DFT results

compound  space group  functional  result
rhombohedral Sc4AgZn2Ga  #166  r²SCAN  occupation n_3d per Sc atom 2.0; centroid of the occupied Sc 3d PDOS (EF = 0) -1.70 eV; occupation n_4d per Ag atom 9.7; centroid of the occupied Ag 4d PDOS (EF = 0) -5.39 eV; occupation n_3d per Zn atom 9.9; centroid of the occupied Zn 3d PDOS (EF = 0) -7.32 eV
monoclinic Y6As5Te  #12  r²SCAN+rVV10  occupation n_4d per Y atom 2.0; occupation n_4s per As atom 1.5; centroid of the occupied As 4s PDOS (EF = 0) -11.00 eV; occupation n_4p per As atom 4.0; centroid of the occupied As 4p PDOS (EF = 0) -2.91 eV; occupation n_5s per Te atom 1.6
trigonal InGeS3  #162  r²SCAN+rVV10  occupation n_5s per In atom 0.9; mean energy of the filled indium 5s states measured from the valence band edge -5.88 eV; occupation n_5p per In atom 1.5; occupation n_4s per Ge atom 1.2; mean energy of the filled germanium 4s states measured from the valence band edge -9.51 eV; occupation n_4p per Ge atom 2.3
GaZr4S8  F-43m  r²SCAN  occupation n_4s per Ga atom 1.2; centroid of the occupied Ga 4s PDOS (EF = 0) -7.93 eV; occupation n_4p per Ga atom 1.5; occupation n_4d per Zr atom 2.8; occupation n_3p per S atom 4.6; centroid of the occupied S 3p PDOS (EF = 0) -4.25 eV
LaCe2Pd4Si4  Immm  r²SCAN  occupation n_5d per La atom 2.1; centroid of the occupied La 5d PDOS (EF = 0) -2.39 eV; occupation n_4f per La atom 0.2; centroid of the occupied La 4f PDOS (EF = 0) -1.71 eV; occupation n_5d per Ce atom 2.1; centroid of the occupied Ce 5d PDOS (EF = 0) -2.46 eV
triclinic YBO3  #2  r²SCAN  occupation n_4d per Y atom 1.1; mean energy of the filled yttrium 4d states measured from the valence band edge -3.05 eV; occupation n_2p per B atom 1.0; mean energy of the filled boron 2p states measured from the valence band edge -4.27 eV; occupation n_2p per O atom 4.9; mean energy of the filled oxygen 2p states measured from the valence band edge -2.55 eV
tetragonal Y2Cu2B2CN  #99  r²SCAN  occupation n_2p per C atom 3.2; centroid of the occupied C 2p PDOS (EF = 0) -3.34 eV; occupation n_2p per N atom 4.0; centroid of the occupied N 2p PDOS (EF = 0) -5.09 eV
TiPd4Pt  Cmmm  r²SCAN  occupation n_3d per Ti atom 2.6; centroid of the occupied Ti 3d PDOS (EF = 0) -2.85 eV; occupation n_4d per Pd atom 9.3; centroid of the occupied Pd 4d PDOS (EF = 0) -2.96 eV; occupation n_5d per Pt atom 9.0; centroid of the occupied Pt 5d PDOS (EF = 0) -3.59 eV
rhombohedral SrMgBiI  #166  r²SCAN+rVV10  occupation n_6s per Bi atom 1.8; mean energy of the filled bismuth 6s states measured from the valence band edge -10.22 eV; occupation n_6p per Bi atom 5.0; mean energy of the filled bismuth 6p states measured from the valence band edge -1.62 eV; occupation n_5p per I atom 5.7; mean energy of the filled iodine 5p states measured from the valence band edge -2.84 eV
HfTaCr  Imma  r²SCAN  occupation n_5d per Hf atom 3.0; centroid of the occupied Hf 5d PDOS (EF = 0) -1.45 eV; occupation n_5d per Ta atom 4.1; centroid of the occupied Ta 5d PDOS (EF = 0) -1.76 eV; occupation n_3d per Cr atom 5.0; centroid of the occupied Cr 3d PDOS (EF = 0) -1.79 eV
rhombohedral Ag3TeI  #146  r²SCAN+rVV10  occupation n_5p per I atom 5.4; mean energy of the filled iodine 5p states measured from the valence band edge -2.84 eV
monoclinic K3La2PrS6  #12  r²SCAN+rVV10  occupation n_3p per S atom 4.9; mean energy of the filled sulfur 3p states measured from the valence band edge -1.02 eV
empressite (AgTe)  -  r²SCAN+rVV10  occupation n_4d per Ag atom 9.9; mean energy of the filled silver 4d states measured from the valence band edge -4.25 eV; occupation n_5s per Te atom 1.9; mean energy of the filled tellurium 5s states measured from the valence band edge -11.39 eV; occupation n_5p per Te atom 4.4; mean energy of the filled tellurium 5p states measured from the valence band edge -3.00 eV
triclinic C8H8N2O3  #2  r²SCAN+rVV10  occupation n_2p per C atom 2.6; mean energy of the filled carbon 2p states measured from the valence band edge -4.91 eV; occupation n_1s per H atom 0.6; mean energy of the filled hydrogen 1s states measured from the valence band edge -6.39 eV; occupation n_2p per O atom 4.8; mean energy of the filled oxygen 2p states measured from the valence band edge -3.04 eV
monoclinic C9H17NO4  #4  r²SCAN+rVV10  occupation n_2p per N atom 3.4; mean energy of the filled nitrogen 2p states measured from the valence band edge -4.00 eV
luzonite-type In3GaAs4  #215  r²SCAN+rVV10  occupation n_4s per As atom 1.5; mean energy of the filled arsenic 4s states measured from the valence band edge -10.71 eV; occupation n_4p per As atom 3.7; mean energy of the filled arsenic 4p states measured from the valence band edge -2.67 eV
HfTaRu2  Fm-3m  r²SCAN  occupation n_5d per Hf atom 2.9; centroid of the occupied Hf 5d PDOS (EF = 0) -3.71 eV; occupation n_5d per Ta atom 3.7; centroid of the occupied Ta 5d PDOS (EF = 0) -3.67 eV; occupation n_4d per Ru atom 7.3; centroid of the occupied Ru 4d PDOS (EF = 0) -3.58 eV
tetragonal Hf2Ni3Zn  #99  r²SCAN  occupation n_5d per Hf atom 3.3; centroid of the occupied Hf 5d PDOS (EF = 0) -2.69 eV; occupation n_3d per Ni atom 8.9; centroid of the occupied Ni 3d PDOS (EF = 0) -2.01 eV; occupation n_3d per Zn atom 9.9; centroid of the occupied Zn 3d PDOS (EF = 0) -7.66 eV
tetragonal ScNiP2  #129  r²SCAN  occupation n_3d per Sc atom 2.0; centroid of the occupied Sc 3d PDOS (EF = 0) -2.82 eV; occupation n_3d per Ni atom 8.9; centroid of the occupied Ni 3d PDOS (EF = 0) -2.62 eV; occupation n_3p per P atom 3.7; centroid of the occupied P 3p PDOS (EF = 0) -4.29 eV
cubic Y4Ir7Ge6  #229  r²SCAN  occupation n_4p per Ge atom 2.9; centroid of the occupied Ge 4p PDOS (EF = 0) -3.73 eV
orthorhombic Ca4Al3Sn  #25  r²SCAN  occupation n_3p per Al atom 2.9; centroid of the occupied Al 3p PDOS (EF = 0) -1.59 eV; occupation n_5s per Sn atom 1.5; centroid of the occupied Sn 5s PDOS (EF = 0) -7.34 eV; occupation n_5p per Sn atom 3.7; centroid of the occupied Sn 5p PDOS (EF = 0) -2.01 eV
NpZr3N6  R-3  r²SCAN  occupation n_6d per Np atom 1.8; mean energy of the filled neptunium 6d states measured from the valence band edge -3.68 eV; occupation n_5f per Np atom 3.8; mean energy of the filled neptunium 5f states measured from the valence band edge -1.39 eV; occupation n_4d per Zr atom 2.0; mean energy of the filled zirconium 4d states measured from the valence band edge -3.06 eV
cubic Ba2InTiO6  #225  r²SCAN  occupation n_5p per Ba atom 5.9; centroid of the occupied Ba 5p PDOS (EF = 0) -10.27 eV; occupation n_5s per In atom 0.5; centroid of the occupied In 5s PDOS (EF = 0) -5.11 eV; occupation n_5p per In atom 0.7; centroid of the occupied In 5p PDOS (EF = 0) -3.16 eV
monoclinic Rb2TbTmTe4  #10  r²SCAN+rVV10  occupation n_4p per Rb atom 6.0; mean energy of the filled rubidium 4p states measured from the valence band edge -11.25 eV; occupation n_5d per Tb atom 1.8; occupation n_5d per Tm atom 1.8; occupation n_5s per Te atom 1.7; mean energy of the filled tellurium 5s states measured from the valence band edge -10.12 eV